Calculated properties

RbIr2B2 (space group I4/mmm) by r2SCAN+rVV10 → bulk elastic modulus 76 GPa
HgZn3Si4As8 (space group P2221) by r²SCAN → bulk elastic modulus 75 GPa
Mn9Al (space group P4/mmm) by r²SCAN → bulk elastic modulus 83 GPa
La3Se2F2 (space group R-3m) by r²SCAN → bulk elastic modulus 77 GPa
La3Ga3Al2HfO14 (space group P321) by r²SCAN → bulk elastic modulus 137 GPa
SrLu2O4 (space group Pnma) by r²SCAN → bulk elastic modulus 136 GPa
Li3Ge (space group R-3m) by r²SCAN → bulk elastic modulus 34 GPa
Ba3O(TeO3)2 (space group P-1) by r²SCAN → bulk elastic modulus 35 GPa
tantalum(II) oxide (space group Pm-3m) by r²SCAN → bulk elastic modulus 283 GPa
Ni2Ir (space group Immm) by r²SCAN → bulk elastic modulus 251 GPa
GaAl2Se3 (space group C2/c) by r2SCAN+D4 → bulk elastic modulus 29 GPa
Y4CoAu3Pb4 (space group P-43m) by PBEsol → bulk elastic modulus 82 GPa
W3Al (space group P4/mmm) by r²SCAN → bulk elastic modulus 260 GPa
Cr7IrTa8O32 (space group P1) by r2SCAN+U → bulk elastic modulus 219 GPa
Sr4Ca9Cd4O17 (space group P4/mmm) by r²SCAN → bulk elastic modulus 95 GPa
NaZr2N3 (space group P63/mmc) by r²SCAN → bulk elastic modulus 139 GPa
WTeO6 (space group R-3) by r2SCAN+U → bulk elastic modulus 83 GPa
Zr9N11 (space group P2/m) by r²SCAN → bulk elastic modulus 154 GPa
Mg3Zn2O5 (space group C2/m) by r²SCAN → bulk elastic modulus 176 GPa
VPt3 (space group P63/mmc) by r²SCAN → bulk elastic modulus 255 GPa
NaCa2Mn2V3O12 (space group I41/acd) by r2SCAN+U → bulk elastic modulus 99 GPa
Ta3Ir4Zn (space group P2/m) by LDA → bulk elastic modulus 282 GPa
Na3LaH2O2 (space group Pmma) by r²SCAN → bulk elastic modulus 45 GPa
Li2BaMgTe3 (space group C2/m) by r²SCAN → bulk elastic modulus 26 GPa